First-principles data

When a vanadium substitutional on Si in sinoite (disilicon dinitride oxide) is calculated with r²SCAN with HSE06 band edges, the zero-phonon line energy E_ZPL for capture of a hole by the defect with charge -1 is 3.63 eV, the reorganisation energy λ for hole capture by a centre of charge -1 is 0.86 eV, the average vibrational quantum for hole capture by a center of charge -1 is 105 meV, the lower bound on the Huang–Rhys factor S for hole capture in charge state -1 is 8.2, the classical barrier ΔEb for non-radiative hole capture in the -1 charge state is 2.21 eV and the PL peak position for radiative hole capture by the -1 charge state is 2.77 eV.

We ran r²SCAN with HSE06 band edges on the O vacancy in Ge₃O₄ (space group P4₂/mbc) (site 8g at 0.33 0.83 0.25) (remark: further charges may be stable) and found that its 0–0 transition energy for electron capture starting from charge state +1 is 2.04 eV, its Franck–Condon relaxation energy on electron trapping by the +1 charge state is 1.00 eV, its mean phonon energy Eph for capture of an electron by the +1 charge state is 37 meV, its Huang–Rhys factor S (lower bound, electron capture, q = +1) is 27.5, its classical barrier for nonradiative electron capture in the +1 charge state is 0.27 eV and its photoluminescence peak energy for radiative recombination of a conduction-band electron with the defect in charge state +1 is 1.04 eV.